First-principles data

[r²SCAN+rVV10 shifted to the HSE06 gap] orthorhombic C2H5Cl3O (space group Pca2_1): onset of direct absorption at 1 per μm = 6.26 eV, computed onset above band gap = 0.05 eV, onset of direct absorption at 10 per μm = 7.12 eV, direct absorption at 589 nm = 0.00 per μm, efficiency of an ideal solar cell 0.5 μm thick by direct absorption = 0.0 %
[r²SCAN shifted to the HSE06 gap] tetragonal CaAuF4 (space group I4/mcm): onset of direct absorption at 1 per μm = 3.11 eV, computed onset above band gap = 0.03 eV, onset of direct absorption at 10 per μm = 3.11 eV, direct absorption at 589 nm = 0.00 per μm, efficiency of an ideal solar cell 0.5 μm thick by direct absorption = 0.9 %
[r²SCAN+rVV10 shifted to the HSE06 gap] PbH4Se (space group Cmcm): onset of direct absorption at 1 per μm = 2.90 eV, computed onset above band gap = 0.15 eV, onset of direct absorption at 10 per μm = 2.90 eV, direct absorption at 589 nm = 0.00 per μm, efficiency of an ideal solar cell 0.5 μm thick by direct absorption = 5.4 %
[r²SCAN shifted to the HSE06 gap] monoclinic SrReO4F (space group C2/m): onset of direct absorption at 1 per μm = 5.59 eV, computed onset above band gap = 0.20 eV, onset of direct absorption at 10 per μm = 5.94 eV, direct absorption at 589 nm = 0.00 per μm, efficiency of an ideal solar cell 0.5 μm thick by direct absorption = 0.0 %